{"compound": "(11-20)-oriented Zr4CuC2N surface", "space_group": "R-3m, no. 166", "system": "film thickness 6.6 Å", "method": "HISS", "N(E) within ~0.2 eV of EF [states/eV per atom]": 0.370}
{"compound": "(110)-oriented CoPt3 surface", "space_group": "Pmmm, no. 47", "system": "film thickness 8.8 Å", "method": "vdW-DF", "WF [eV]": 5.34}
{"compound": "TaNiSi", "space_group": "Pnma, no. 62", "method": "PBEsol", "ΘD (elastic) [K]": 430.8}
{"compound": "CsBr3", "space_group": "Pnma", "system": "Te substituting for Br (4-fold site), 1 in 24", "method": "HSE06", "calculated largest energy gap near the Fermi level [eV]": 1.990, "calculated E_LUMO − E_HOMO [eV]": 1.261, "total spin moment ms of the cell [μB]": 1, "largest atomic spin magnetic moment [μB]": 0.399}
{"compound": "FeBi2F8", "space_group": "C2/m, no. 12", "method": "SevenNet-l3i5 (machine-learned potential)", "bulk modulus K [GPa]": 66}
{"compound": "Mg2YSi2", "space_group": "P2/m, no. 10", "system": "Sn dopant on a Si site (Sn_Si), 1 of 12 replaced", "method": "PBEsol", "ΔE_sub [eV]": 0.48}
{"compound": "La2Al2Ge", "space_group": "Cmcm", "system": "(100) surface, 4.1 Å film", "method": "PBEsol", "remark": "doubtful: the cells may differ in a second way, such as a distortion that only some of them made, so their differences needn't come from the stated change", "surface energy per unit area [J/m²]": 1.09}
{"compound": "(110)-oriented ScHf4Rh5 surface", "space_group": "P4/mmm, no. 123", "system": "film thickness 9.2 Å", "method": "PBEsol", "N(E) within ~0.2 eV of EF [states/eV per atom]": 0.598}
{"compound": "Sc2Ag2C", "system": "(11-20) surface slab, approximately 10 Å thick, indexed in the ordered unit cell, with Lu on the outermost Sc sites", "method": "PBEsol", "WF [eV]": 3.02}
{"compound": "(11-20)-oriented Pt2CuIn4 surface", "space_group": "R-3m, no. 166", "system": "film thickness 8.6 Å", "method": "PBEsol", "N(E) within ~0.2 eV of EF [states/eV per atom]": 0.435}
{"compound": "Mg4La2PtAg", "space_group": "Amm2", "system": "(010) surface, 6.6 Å film", "method": "r2SCAN", "N(E) within ~0.2 eV of EF [states/eV per atom]": 0.664}
{"compound": "δ-WN", "space_group": "P-6m2", "system": "F substituting for N, 5.56% F", "method": "r2SCAN", "a-axis lattice constant [Å]": 2.870, "c-axis length [Å]": 2.927, "volume change per atom [%]": 2.544}